Th2N2ClF [R-3m] was studied in r2SCAN+rVV10, where its energy of formation equals -2.76 eV/atom.
Cu7Se4 [P-1, no. 2] was studied in DFT (r2SCAN), where its energy of formation equals -0.15 eV/atom.
Within DFT (r2SCAN), CsHfAsSe [P2_1/m, no. 11] is found to have an energy of formation of -1.24 eV/atom.
GaTaW11Se6S18 [P6_3/mcm, no. 193] was studied in r2SCAN+rVV10, where its energy of formation equals -0.82 eV/atom.
IrAg71Al8 [P4/m] was studied in DFT (r2SCAN), where its energy of formation equals -0.01 eV/atom.
Fe4GaAs [P-62m] was studied in DFT (r2SCAN), where its energy of formation equals 0.04 eV/atom.
Within DFT (r2SCAN), Ce2Y15Ta5Tc2O42 [P1, no. 1] is found to have an energy of formation of -3.53 eV/atom.
Within optB86b-vdW, NaRu11O44(BrO3) [P1, no. 1] is found to have an energy of formation of -0.73 eV/atom.
La4CuGaAs2F2 [P6_3/mmc, no. 194] was studied in DFT (PBEsol), where its energy of formation equals -1.84 eV/atom.
BiSbS3 [Pnma, no. 62] was studied in HSE06+D3, where its energy of formation equals -0.37 eV/atom.
Tl8HfTi3O20 [Pm, no. 6] was studied in hybrid DFT (HSE06), where its energy of formation equals -1.59 eV/atom.
Ti35N36 [P-31m, no. 162] was studied in DFT (r2SCAN), where its energy of formation equals -1.92 eV/atom.